Calculated properties

formula; case; functional; remark; stable charge state q at EF = EV (GaN) [e]; stable charge state at the CBM of GaN [e]
interstitial hydrogen near the interfaces of SiO2 with the two polar faces of GaN; 3.4 Å into amorphous SiO2 from interface 2, N face (000-1) of GaN against SiO2, bonded to 1 O at charge +1 and to 1 Ga at charge -1; TASK; "one site in one model; shallow levels aren't counted; includes a wider rearrangement of the stack"; 1; -1